When LaWO4 (space group #15) is calculated with r2SCAN, the formation energy per atom is -2.91 eV atom⁻¹. When Cu2ScAlO4 (space group R-3m) is calculated with SevenNet-l3i5 (machine-learned potential), the formation energy per atom is -2.16 eV atom⁻¹. We ran r2SCAN on VFe3 (space group #221) (remark: doubtful) and found that its formation energy per atom is 0.04 eV atom⁻¹. We ran SevenNet-0 (machine-learned potential) on VSn3S2Se6 (space group #156) (remark: doubtful: it includes the strain energy of another functional's geometry) and found that its formation energy per atom is -0.40 eV atom⁻¹. We ran PBEsol on SrCrF6 (space group #166) and found that its formation energy per atom is -3.05 eV atom⁻¹. When CoTeCl (space group #12) is calculated with HSE06 (remark: doubtful: it includes the strain energy of another functional's geometry), the formation energy per atom is -0.50 eV atom⁻¹. When ZrV2N (space group #129) is calculated with r2SCAN, the formation energy per atom is -0.97 eV atom⁻¹. When BiSb3S3Te3 (space group Imm2) is calculated with PBEsol, the formation energy per atom is -0.01 eV atom⁻¹. When Pt4NiHg (space group #123) is calculated with r2SCAN, the formation energy per atom is -0.04 eV atom⁻¹. We ran HSE06 on PtAg2CuIn2 (space group #156) (remark: doubtful: it includes the strain energy of another functional's geometry) and found that its formation energy per atom is -0.20 eV atom⁻¹. When Zn5S2Se2Te (space group R3m) is calculated with r2SCAN, the formation energy per atom is -0.50 eV atom⁻¹. We ran OFR2 on Cr3Pt12Al (space group #123) (remark: doubtful: it includes the strain energy of another functional's geometry) and found that its formation energy per atom is -0.37 eV atom⁻¹. We ran N12 on Ti3Al (space group P63/mmc) and found that its formation energy per atom is -0.28 eV atom⁻¹. Experiment gives it a formation enthalpy of -23.5 kcal/mol (298 K). When Fe2SiGe (space group #4) is calculated with r2SCAN (remark: doubtful), the formation energy per atom is -0.04 eV atom⁻¹. When HfPd2Cu (space group #139) is calculated with PBEsol, the formation energy per atom is -0.67 eV atom⁻¹. We ran r2SCAN on AuBi3O6 (space group P2/m) and found that its formation energy per atom is -1.05 eV atom⁻¹. We ran optB88-vdW on Cs2SeI6 (space group #225) (remark: doubtful: it includes the strain energy of another functional's geometry) and found that its formation energy per atom is -1.12 eV atom⁻¹. We ran r2SCAN on CeSn (space group #194) and found that its formation energy per atom is -0.38 eV atom⁻¹. When Al2CuGeO5 (space group #156) is calculated with r2SCAN+rVV10, the formation energy per atom is -1.97 eV atom⁻¹. When BaNiSe2O8 (space group #148) is calculated with r2SCAN, the formation energy per atom is -1.38 eV atom⁻¹. We ran r2SCAN on Ba2TiSnO6 (space group #123) and found that its formation energy per atom is -2.97 eV atom⁻¹. We ran RPA@r2SCAN on RbRhS2 (space group #166) (remark: doubtful: it includes the strain energy of another functional's geometry) and found that its formation energy per atom is -0.94 eV atom⁻¹. We ran SevenNet-0+D3(BJ) (machine-learned potential) on P4SO7 (space group #2) and found that its formation energy per atom is -1.64 eV atom⁻¹. We ran HSE06 on AuTlI4 (space group #12) (remark: doubtful: it includes the strain energy of another functional's geometry) and found that its formation energy per atom is -0.38 eV atom⁻¹. When InSnGaF6 (space group #143) is calculated with r2SCAN+rVV10, the formation energy per atom is -2.50 eV atom⁻¹. When Rh2Au (space group #164) is calculated with AM05 (remark: doubtful: it includes the strain energy of another functional's geometry), the formation energy per atom is 0.14 eV atom⁻¹. When ZrV2WN2 (space group I-4m2) is calculated with PBEsol, the formation energy per atom is -0.91 eV atom⁻¹. We ran SevenNet-0 (machine-learned potential) on IrCo3Ni3 (space group #160) and found that its formation energy per atom is 0.08 eV atom⁻¹. When CsCuTlBi (space group #160) is calculated with r2SCAN, the formation energy per atom is -0.15 eV atom⁻¹. We ran LDA on Au4Ag3In3Sn2 (space group #160) (remark: doubtful: it includes the strain energy of another functional's geometry) and found that its formation energy per atom is -0.01 eV atom⁻¹. When FeCo2Pd (space group P4/mmm) is calculated with RPA@PBEsol (remark: doubtful: it includes the strain energy of another functional's geometry), the formation energy per atom is -0.04 eV atom⁻¹. We ran HSE06 on Y6Cu4AgAu (space group #139) and found that its formation energy per atom is -0.38 eV atom⁻¹.